DFT results

Formula  Space group  System  Functional  Result  measured
Pd6Au5Zn  Immm  Pt substituting for Au (site 2 of 3), 10% Pt  HSE06  DOS within ~0.4 eV of E_F 0.413 states/eV per atom  -
Zr6PtPd  Pm-3  Hf substituting for Zr, 1 in 24  r²SCAN  substitution energy 0.06 eV  -
ZrSe2  P6_3/mmc  neutral point defect V_Zr (site 1 of 2), cell size N_atoms = 36  GW (G0W0@r2SCAN)  calculated widest band gap in the vicinity of the Fermi level 0.562 eV; calculated energy of the lowest unoccupied state relative to the highest occupied state 0.562 eV  undoped ZrSe2 (phase not stated): band gap = 1.2 eV (single crystal, 298 K, indirect, E perpendicular to c, optical transmission)
ordered W0.5Mo0.5Pt2  -  (110)-oriented slab, around 8 angstroms thick, outermost molybdenum swapped out for vanadium  r²SCAN  DOS within ~0.2 eV of E_F 0.897 states/eV per atom  -